crystal, space group, system, functional, result
CaLaRuZn₄, P4/nmm, -, r²SCAN+rVV10, electric field gradient Vzz at the La site 15.60 10²¹ V/m²; ηQ(La) 0.00; ¹³⁹La ν_NQR (highest transition) 16.65 MHz; lanthanum-139 nuclear quadrupole coupling constant 77.70 MHz
La₆SnSb, Fm3̄m, element: La, PBE, electric field gradient Vzz at the La site 10.31 10²¹ V/m²; ηQ(La) 0.38; lanthanum-139 nuclear quadrupole coupling constant 51.33 MHz; ¹³⁹La ν_NQR (highest transition) 10.84 MHz